Calculated properties

Calculations on Be-doped monoclinic Hf₀.₅Zr₀.₅O₂ (P21/c) with Be on 9.38% of cation sites and charge-compensating vacancies on 4.69% of O sites (zero stress, one Zr₁₅Hf₁₄Be₃O₆₁ special quasirandom structure (SQS)) with r2SCAN yield a ⟨ε^S⟩, static relative permittivity of 17.4, a lowest principal static κ at fixed strain of 15.4, an intermediate principal component of the static permittivity tensor (clamped) of 17.9 and a maximum principal value of the clamped static dielectric tensor (constant strain) of 18.9.